Simulation summary

According to HSE06@PBE, a (11-20) thin film of Cd<sub>2</sub>PCl (about 9 Å thick (on the ordered crystal's own axes), with Sb for the outermost P) has an electron affinity (EA) of 4.0 eV.

According to DFT (PBEsol), the (11-20) surface plane of trigonal ordered HgS<sub>0.5</sub>Se<sub>0.5</sub> (space group P3m1) (8.5 Å film) has an electron affinity (EA) of 4.7 eV.

According to PBE+D3(BJ), an atomically thin sheet of rhombohedral magnesium indium selenide (space group R-3m) (1 layer) has an electron affinity (EA) of 4.5 eV.

At the r²SCAN+D3(BJ) level, a sheet of SnF4 (space group I4/mmm) (4 layers) shows an electron affinity (EA) of 6.9 eV.

According to PBE+D3(BJ), the (11-20) surface of MgGeN2 (space group P3m1) (6.5 Å film) has an electron affinity (EA) of 3.8 eV.

At the DFT (LDA) level, a sheet of InGaSe2 (space group P63mc) (3 layers) (remark: doubtful) shows an electron affinity (EA) of 5.0 eV.

According to DFT (LDA), an atomically thin sheet of monoclinic ZrTi<sub>2</sub>SnS<sub>8</sub> (space group P2) (2 layers) (remark: doubtful: the cells may differ in a second way, such as a distortion that only some of them made, so their differences needn't come from the stated change) has an electron affinity (EA) of 6.2 eV.

According to DFT (PBE), the (100) surface plane of orthorhombic sodium magnesium fluoride (space group Pnma) (5.5 Å film) has an electron affinity (EA) of 1.6 eV.

According to DFT (PBEsol), the (100) surface of chalcostibite CuSbS2 (space group Pnma) (15.0 Å film) has an electron affinity (EA) of 4.9 eV. Experiment gives CuSbS2 (Pnma) an electron affinity of 3.43 eV (XPS).

According to WC, the (010) surface of Sr3As4 (space group Fdd2) (8.9 Å film) has an electron affinity (EA) of 2.6 eV.

At the DFT (PBEsol) level, the (110) surface plane of cubic aluminum antimonide (space group F-43m) (10.9 Å film) shows an electron affinity (EA) of 4.4 eV. When it is measured, the electron affinity is 3.65 eV (single crystal, (110) face, photoelectric threshold minus gap).

At the DFT (PBE) level, the (110) surface plane of tetragonal niobium phosphide (space group I4<sub>1</sub>md) (8.3 Å film) shows an electron affinity (EA) of 4.0 eV.